Computed values

1. regular Zn-O bond near the a-Al2O3/a-InGaZn4O7 interface, 0.2 Å into the amorphous Al2O3 from interface 1, total charge 0, reaction: Zn-O + H2O → Zn-OH + H-O: r2SCAN + transition-state theory with a kT/h prefactor (remark: one path at one site in one model; not checked against measurements) lg(k_f/s⁻¹), ZPE-corrected, at 125 °C -4.4, lg(k_f/s⁻¹), ZPE-corrected, at 400 °C 2.9, log10 of the ZPE-corrected reverse rate constant in s⁻¹ at 125 °C -2.8, log10 of the ZPE-corrected reverse rate constant in s⁻¹ at 400 °C 3.8
2. amorphous In-Zn-O with In:Zn = 5:1, O atom (bonded to 4 In and 1 Zn; 2.96 Å from the defect) at interstitial H (charge +1; as a hydroxyl; nearest metals In at 2.4 Å, Zn at 2.5 Å, In at 2.6 Å, Zn at 2.9 Å and In at 3.2 Å): DFT (r2SCAN) (remark: not checked against measurements; a learned potential made the glass; without the cell's charged background, about 0.2 eV higher per unit of positive charge; with the core hole its sign may differ) initial-state O 1s core-level binding energy shift relative to the O average in the defect-free film 0.02 eV, ΔE_B(O 1s, initial state) with respect to the same site in the defect-free cell 0.05 eV
3. amorphous In-Ga-Zn-O (In:Ga:Zn = 4:2:3), O atom (bonded to 3 In; 4.00 Å from the defect) at interstitial H (charge -1; as a hydroxyl; nearest metals Zn at 2.5 Å, Zn at 2.5 Å, In at 2.6 Å, In at 2.9 Å and In at 3.0 Å): HSE06 on r2SCAN geometries (remark: such values missed their lab check; a learned potential made the glass; it may ionize in a larger cell; metals trap two of the electrons, and in HSE06 such forms are almost never as stable as charge +1) ¹⁷O C_Q 5.58 MHz
4. interstitial hydrogen near the SiO2/Si(001) heterointerface, d = 7.1 Å into Si from interface 1, 2-fold Si coordination for q = +1, 1-fold for q = -1: hybrid DFT (HSE06) (remark: one site in one model; its depth differs with its charge) total spin moment in charge state -1 0.00 μB, shortest interatomic distance from the H atom to a bonded neighbour, Si, charge state -1 1.692 Å, IAO partial charge on H (charge state -1) -0.24 e